DFT-r2SCAN gives Ge(111) surface (space group Fd-3m) (29.5 Å slab, cut between atomic planes 2.46 Å apart, reconstructed in a cell of 4.02 × 6.96 Å, on one of the slab's two faces, for the Ge atom 1.47 Å below the outermost atom) a QTAIM charge (lower of the 2 different values it takes) of -0.02 e, a net Bader charge, the higher of its 2 different values of 0.02 e, a shortest Ge-Ge distance (the lowest of its 3 distinct values) of 2.433 Å, a shortest Ge-Ge distance (the 2nd lowest of its 3 distinct values) of 2.436 Å and a shortest Ge-Ge distance (the highest of its 3 distinct values) of 2.465 Å.
DFT-r2SCAN predicts that the (001) face of barium titanium oxide BaTiO3 (space group P4mm) (tetragonal perovskite structure, 16.5 Å slab, with a stepped cut in a cell of 7.94 × 7.94 Å, on one of the slab's two faces, for the O atom 0.02 Å below the outermost atom) (remark: in r2SCAN the structure is unstable, or nearly so, even before it's strained; may depend on the slab's thickness) has a Bader charge of -1.21 e and a nearest O–Ti separation of 1.771 Å.
DFT-r2SCAN gives the (111) face of Cu-Be compound CuBe (space group Pm-3m) (15.4 Å slab, with a stepped cut in a cell of 3.78 × 6.54 Å, for the outermost Cu atom) a Bader charge of -0.95 e and a nearest Cu–Be separation of 2.166 Å.
r2SCAN+rVV10 predicts that the (10-10) face of zirconium sulfide ZrS2 (space group P-3m1) (1T polytype, 15.9 Å slab, with a stepped cut in a cell of 3.68 × 11.71 Å, for the outermost S atom) has a Bader charge of -0.98 e and a nearest S–Zr separation of 2.428 Å.
DFT-r2SCAN gives the (110) face of scandium nitride ScN (space group Fm-3m) (15.9 Å slab, with a stepped cut in a cell of 4.50 × 6.36 Å, for the Sc atom 1.46 Å below the outermost atom) a Bader charge of 1.83 e and a nearest Sc–N separation of 2.085 Å.
DFT-r2SCAN gives BP(100) surface (space group F-43m) (18.1 Å slab, cut between atomic planes 1.13 Å apart, with P outermost on one side and B on the other, reconstructed in a cell of 3.21 × 6.41 Å, on the side cut with P outermost, for the P atom 2.30 Å below the outermost atom) (remark: may depend on the slab's thickness) a Bader charge of -0.60 e and a nearest P–B separation of 1.937 Å.
DFT-r2SCAN predicts that the (100) face of titanium silicide TiSi (space group Pnma) (FeB-type structure, axes b < c < a, 19.5 Å slab, with a stepped cut in a cell of 4.99 × 7.26 Å, on one of the slab's two faces, for the Ti atom 2.02 Å below the outermost atom) (remark: r2SCAN probably overstates the clean faces' magnetism) has a Bader charge of 1.22 e, a nearest Ti–Si separation of 2.528 Å and an atomic magnetic moment of 0.14 μ_B.
DFT-r2SCAN predicts that the (0001) surface of ZnO (space group P63mc) (wurtzite structure, 20.9 Å slab, with a stepped cut in a cell of 6.48 × 6.48 Å at 60°, on one of the slab's two faces, for the outermost Zn atom) (remark: may depend on the slab's thickness) has a QTAIM charge (lower of the 2 different values it takes) of 1.20 e, a net Bader charge, the higher of its 2 different values of 1.22 e, a shorter of the 2 distinct Zn–O nearest-neighbour distances of 1.866 Å and a shortest Zn-O interatomic distance, higher of 2 distinct values of 1.953 Å.
DFT-r2SCAN predicts that the (100) face of iridium silicide IrSi (space group Pnma) (MnP-type structure, axes b < a < c, 16.6 Å slab, with a stepped cut in a cell of 6.50 × 7.06 Å at 63°, on one of the slab's two faces, for the Si atom 0.71 Å below the outermost atom) has a Bader charge of 1.28 e and a nearest Si–Ir separation of 2.296 Å.